## Gd$_{2}$Au$_{5}$Al$_{10}$Si$_{2}$ in No. 139
r2SCAN results
electrons per atom (filled shells, Al 3p): 2.2
band centre from the Fermi level (filled shells, Al 3p): -4.13 eV
electrons per atom (filled shells, Si 3p): 3.1
band centre from the Fermi level (filled shells, Si 3p): -3.85 eV

## KGaCl$_{3}$ in No. 14
r2SCAN+rVV10 results
electrons per atom (filled shells, K 3p): 6.0
band centre from the valence band top (filled shells, K 3p): -12.30 eV
electrons per atom (filled shells, Ga 4s): 1.0
band centre from the valence band top (filled shells, Ga 4s): -6.34 eV
electrons per atom (filled shells, Ga 4p): 1.6
electrons per atom (filled shells, Cl 3p): 5.5